Ca3V2O8 (calcium orthovanadate) [C2/m] / r2SCAN meta-GGA / flatness of the equilibrium shape 1.133 / share of the equilibrium shape on its main form of face 22 % / mean surface energy of the equilibrium shape 0.72 J/m² / formation energy of a 5 nm particle -3.003 eV per atom / sphericity of the equilibrium shape 0.94
PdIrO4 (palladium iridium oxide) [P2/m] / r2SCAN meta-GGA / flatness of the equilibrium shape 1.39 / share of the equilibrium shape on its main form of face 35 % / mean surface energy of the equilibrium shape 1.335 J/m² / formation energy of a 5 nm particle -0.597 eV per atom
Sr22Nb10O47 (strontium niobium oxide) [P1] / r2SCAN meta-GGA (remark: with most of the surface rearranged) / flatness of the equilibrium shape 1.11
CaZrV2O8 (calcium zirconium vanadium oxide) [I-4m2] / r2SCAN+rVV10 / flatness of the equilibrium shape 1 / share of the equilibrium shape on its main form of face 73 % / mean surface energy of the equilibrium shape 0.91 J/m² / formation energy of a 5 nm particle -3.001 eV per atom / sphericity of the equilibrium shape 0.819
Zn3Te2Se [Imm2] / r2SCAN+rVV10 / flatness of the equilibrium shape 1.05
Cu2CdGeTe2Se2 [C2] / r2SCAN+rVV10 / flatness of the equilibrium shape 1.15 / share of the equilibrium shape on its main form of face 19 % / mean surface energy of the equilibrium shape 0.516 J/m²
Y2Co5B4 (yttrium cobalt boride) [Fmmm] / r2SCAN meta-GGA / flatness of the equilibrium shape 1.14 / mean surface energy of the equilibrium shape 2.30 J/m² / formation energy of a 5 nm particle -0.243 eV per atom
MgHgTe2 [R3m] / r2SCAN+rVV10 / flatness of the equilibrium shape 1.029 / mean surface energy of the equilibrium shape 0.37 J/m²
CdAlAsSe [R3m] / r2SCAN+rVV10 / flatness of the equilibrium shape 1 / mean surface energy of the equilibrium shape 0.68 J/m²
MnZnAs [P21/m] / r2SCAN meta-GGA / flatness of the equilibrium shape 1.15 / share of the equilibrium shape on its main form of face 57 % / sphericity of the equilibrium shape 0.87
CdGaSbTe [R3m] / r2SCAN+rVV10 / flatness of the equilibrium shape 1 / mean surface energy of the equilibrium shape 0.49 J/m²
Ac6OsO12 (actinium osmium oxide) [R-3] / r2SCAN meta-GGA / flatness of the equilibrium shape 1 / share of the equilibrium shape on its main form of face 59 %
AgHg2BS4 [Pmn21] / r2SCAN+rVV10 / flatness of the equilibrium shape 1.01 / share of the equilibrium shape on its main form of face 29 % / mean surface energy of the equilibrium shape 0.405 J/m²
ordered CdSe0.5S0.5 [P3m1] / r2SCAN+rVV10 / flatness of the equilibrium shape 1 / share of the equilibrium shape on its main form of face 34 % / mean surface energy of the equilibrium shape 0.55 J/m²
MnP-type cobalt arsenide / r2SCAN meta-GGA / flatness of the equilibrium shape 1.03 / share of the equilibrium shape on its main form of face 37 % / mean surface energy of the equilibrium shape 1.05 J/m² / formation energy of a 5 nm particle -0.075 eV per atom
Ag2HgGeTe2Se2 [C2] / r2SCAN+rVV10 (remark: with most of the surface rearranged) / flatness of the equilibrium shape 1.12 / share of the equilibrium shape on its main form of face 27 % / mean surface energy of the equilibrium shape 0.374 J/m²
ordered Cd0.8Zn0.2Se [R3m] / r2SCAN+rVV10 / flatness of the equilibrium shape 1 / mean surface energy of the equilibrium shape 0.46 J/m² / sphericity of the equilibrium shape 0.90
Gd3Si2O8Br [Ima2] / r2SCAN meta-GGA / flatness of the equilibrium shape 1.07 / share of the equilibrium shape on its main form of face 34 % / mean surface energy of the equilibrium shape 1.03 J/m²
wurtzite-stannite Cu2MgSiSe4 / r2SCAN+rVV10 / flatness of the equilibrium shape 1.43 / share of the equilibrium shape on its main form of face 36 % / mean surface energy of the equilibrium shape 0.465 J/m²
Ti5CoSb2 (titanium cobalt antimonide) [I4/mcm] / r2SCAN meta-GGA (remark: with most of the surface rearranged) / flatness of the equilibrium shape 1 / mean surface energy of the equilibrium shape 1.387 J/m² / formation energy of a 5 nm particle -0.281 eV per atom
ordered Mg0.8Zn0.2Se [R3m] / r2SCAN+rVV10 / flatness of the equilibrium shape 1 / mean surface energy of the equilibrium shape 0.61 J/m² / sphericity of the equilibrium shape 0.90
Na2Te2O7 [Imma] / r2SCAN meta-GGA (remark: with most of the surface rearranged) / flatness of the equilibrium shape 1.04 / mean surface energy of the equilibrium shape 1.04 J/m²
HfNbO4 (hafnium niobium oxide) [I4_1md] / r2SCAN meta-GGA / flatness of the equilibrium shape 1 / mean surface energy of the equilibrium shape 1.14 J/m²
Li2ZnGeTeS3 [P1] / r2SCAN+rVV10 / flatness of the equilibrium shape 1.111 / elongation of the equilibrium shape 1.07